Simulation summary

Task: estimate the linear response in r²SCAN result for Zr₄TcOs₃ (Im3̄m, No. 229).
Answer: e-ph coupling parameter λ from the r²SCAN meta-GGA 0.10

Task: estimate the linear response in r²SCAN result for Sc3PbC (Pm-3m).
Answer: e-ph coupling parameter λ from the r²SCAN meta-GGA 0.19